DFT results

Cu5SiAsS7 (P21) by DFT-r2SCAN => volume per atom 17.8 Å³/atom
Mg₈TiHg₆Zn intermetallic (Pmm2) by DFT-r2SCAN => total magnetic moment per atom 0.00 Bohr magnetons per atom
Al₂₃SnB₈N₃₂ (P1) by DFT-HSE06 => calculated bandgap energy 1.96 eV
lanthanum zirconium nitride (La₄ZrN₅) (I4) by DFT-r2SCAN => density 6.90 g cm⁻³, E_hull (compound itself excluded from the hull) 12 meV per atom, cohesive energy 6.14 eV/atom, D(EF) 0.21 per eV per atom
copper niobium oxide (CuNbO₃) (R3c) by r²SCAN+U => bulk modulus B 171 GPa
copper iron sulfide (Cu₂FeS₃) (Imm2) by DFT-r2SCAN => largest atomic magnetic moment 3.33 μB, magnetic polarization J 0.00 T, magnitude of the spin polarization at the Fermi level 0.00 %, energy change from FM to the most stable non-FM ordering -39 meV per magnetic atom
rubidium molybdenum nitride (Rb₄Mo₁₄N₂₁) (P-6), (0001) facet by DFT-PBEsol => surface energy σ 0.52 J m⁻²
Sc₂Al₂Si₂C₅ (R-3m) by DFT-r2SCAN => calculated bandgap energy 0.30 eV